## HfPt4Se9Te (P3m1), +2.4% biaxial strain in the (0001) plane
r2SCAN+rVV10+SOC results
density of states within about 0.4 eV of the Fermi energy: 0.258 states/eV per atom
energy difference ΔE with respect to the unstrained lattice: 12.91 meV atom⁻¹
mean in-plane stress (negative in compression): 3.793 GPa